| Compound | System | Method | Remark | Vertical ionization energy from occupied level 25 (counted from the HOMO, degenerate levels as one) [eV] | Vertical ionization energy from occupied level 26 (counted from the HOMO, degenerate levels as one) [eV] |
|---|---|---|---|---|---|
| gaseous Ir(EtCp)(CO)2 | name: dicarbonyl(ethylcyclopentadienyl)iridium | G0W0@ωB97X-D3(BJ)//ωB97X-D3(BJ) | not checked against measurements | 27.7 | 33.9 |
| gaseous Ga(EtCp)Me | name: (ethylcyclopentadienyl)(methyl)gallium | G0W0@ωB97X-D3(BJ)//ωB97X-D3(BJ) | not checked against measurements | 25.3 | 26.8 |